## MoTeSe (C2/m), sheet, 1 layer
r2SCAN+D3(BJ) results
cleavage energy: 0.4 J/m^2